Calculated properties

## theta-aluminum(III) oxide, nitrogen on the oxygen site (site 2 of 3), 8.33% N doping
DFT (PBEsol) results
net spin moment of the cell: 0.999 μB
largest spin moment on one atom: 0.525 μB

## InSn (No. 194)
DFT (r2SCAN) results
remark: doubtful
density of states within about 0.2 eV of the Fermi level: 0.542 states/eV per atom
mean Fermi velocity: 11.04 10⁵ m/s

## CuPdSn8 (C222)
DFT (r2SCAN) results
mean distance from Pd to its 8 nearest neighbours: 2.810 Å

## Ga3AlP2As2(11-20) slab (No. 160), 5.9 Å thin film
DFT (PBEsol) results
electron affinity: 5.06 eV

## LiF2H (No. 166), sulfur on the fluorine site, substituted fraction x = 1/16
PBE+D3 results
net spin moment of the cell: 1 μB
largest spin moment on one atom: 0.788 μB

## MgCd2SeTe2 (Cm), (010) surface, 11.2 Å film
DFT (PBE) results
remark: doubtful: it includes the strain energy of another functional's geometry
surface energy: 0.25 J/m²

## Ti3Si3N8 (P-6), Sb substituting for Ti, 1 in 6
DFT (PBE) results
remark: doubtful: it includes the strain energy of another functional's geometry
substitution energy: 5.99 eV

## BaSrBiCl(110) slab (No. 123), 6.6 Å thin film
PBE+D3(BJ) results
electron affinity: 2.48 eV

## AgCu7PbN3 (No. 8), pair in the middle configuration
CHGNet 0.3.0 (machine-learned potential) results
remark: doubtful: the cells may differ in a second way, such as a distortion that only some of them made, so their differences needn't come from the stated change
interaction energy of the pair (negative for attraction): -0.356 eV

## C15 TaCo2 (No. 227), zirconium on the tantalum site, substituted fraction x = 1/8
PET-OMat-S (machine-learned potential) results
substitution energy: -0.18 eV

## matlockite-type BaFCl (No. 129)
DFT (PBE) results
static permittivity: 10.0

## Cd2SSe (P3m1), (11-20) surface, 8.4 Å film
DFT (PBEsol) results
ionization potential: 5.98 eV